Calculated properties

Within r2SCAN, MoNiAs₂ (P6₃/mmc, No. 194) (spin-paired calculation) is found to have an E_f of -0.32 eV atom⁻¹.
Within r2SCAN, Cs₂AgAlC₆ (Imm2, No. 44) is found to have a calculated bandgap of 3.48 eV.